Simulation summary

trigonal Zn₂SSe (P3m1), biaxially strained by +2.25% in the (0001) plane
functional: PBEsol
CBM effective mass: 0.14 m_0

orthorhombic RuIrCo (Imm2)
functional: optB88-vdW
magnetization M: 0.2 Bohr magnetons per atom

monoclinic Ag₂In₂SeTe₃ (C2), biaxially strained by -1.2% in the (001) plane
functional: PET-MAD-S 1.6+D3(BJ) (machine-learned potential)
strain-induced change in total energy: 1.258 meV atom⁻¹
average in-plane normal stress (+ tensile, − compressive): -0.514 GPa

hexagonal V₇Ni₆C₈ (P6/m)
functional: PBE
cell length a: 9.188 angstrom
unit-cell parameter c: 2.830 angstrom

Sr2AgO4 (I4/mmm), +0.5% uniaxial strain along [100]
functional: PBE
remark: doubtful
DOS near E_F (about ±0.2 eV): 0.175 states/eV per atom

Ti3VO8 (P-4m2), +3% uniaxial strain along [001], other dimensions held
functional: LDA
magnetization M: 0.1 Bohr magnetons per atom

orthorhombic ZnIn₂S₄ (Aem2)
functional: PET-OMat-S (machine-learned potential)
ΔH_f: -0.6 eV/atom

hexagonal HfSiC₂ (P6₃mc)
functional: SevenNet-0 (machine-learned potential)
remark: without LO-TO splitting
highest optical phonon frequency at Γ: 795 cm^-1